Simulation summary

formula  space group  method  remark  K_0 [GPa]
FeCuN  P4/nmm  HSE06 hybrid DFT  doubtful  146
AgBi3O6  P2/m  MACE-MPA-0 (machine-learned potential)  -  80
PdCuNiSn2  P3m1  DFT (PBEsol)  -  126
ordered InP0.6As0.4  R3m  PET-MAD-S 1.6 (machine-learned potential)  -  61
PtSeBr2  P21/m  rVV10  -  26
TiAg2Zn  I4/mmm  DFT (PBEsol)  -  129
Y2CoCuC  P4/mmm  DFT (PBEsol)  -  118
AgRhPdZn  F-43m  DFT-LDA  -  193
YPtAg  Cmcm  PET-OMat-S (machine-learned potential)  -  99
PtIr3Ge2Si2  Amm2  SevenNet-0 (machine-learned potential)  -  190
HgCu3S3Te  R3m  SevenNet-l3i5 (machine-learned potential)  -  70
Mn2GaBi3  P-4m2  DFT (PBEsol)  -  61
Ni2AgZn  P4/mmm  DFT (PBEsol)  -  166
TiNbPtAl3  Amm2  PET-OMat-S (machine-learned potential)  -  140
MgZr3Ti2  P4/mmm  DFT (PBEsol)  -  83
CuCNSe  R3m  DFT (PBEsol)  -  48
Rb2PoCl6  Fm-3m  PET-MAD-S 1.6 (machine-learned potential)  -  15
Ti4Cd3  P6/mmm  DFT (PBEsol)  -  108
TiCoSi  P63mc  PET-OMat-S (machine-learned potential)  -  159
Nb3WS8  R-3m  BEEF-vdW  -  30
Cs3RbBr3I  Amm2  DFT (PBEsol)  -  12
La2IrTe  R-3m  DFT (PBEsol)  -  71
NaBeP  P-6m2  PET-OMAD-S (machine-learned potential)  -  51
Ta2Mn  I4/mmm  HSE06 hybrid DFT  -  236
Ti2NbBi  P4/mmm  PET-OMat-S (machine-learned potential)  -  111
Li2Ga2Se3S  C2  SevenNet-0 (machine-learned potential)  -  33
PtPdTe3S  P3m1  rVV10  -  59
Ti2TaAu  Ama2  DFT (PBEsol)  -  178
MgYAgCu  F-43m  DFT (PBEsol)  -  76
MgPd5Al4  P4/mmm  PET-OMat-S (machine-learned potential)  -  128
InGaAlN3  Cm  PET-OMAD-S (machine-learned potential)  -  167
SrCaS2O8  R-3  SevenNet-0 (machine-learned potential)  -  52